Computed values

We ran optB88-vdW//rev-vdW-DF2 on *H$_2$O → *OH + *H on theta-CuAl$_2$(001) (Al-terminated) (remark: the same calculation in rev-vdW-DF2 missed its lab check) and found that its intrinsic activation energy of the surface step, from the adsorbed reactant is 0.29 eV and its TS energy vs. gas-phase reactant is -0.30 eV.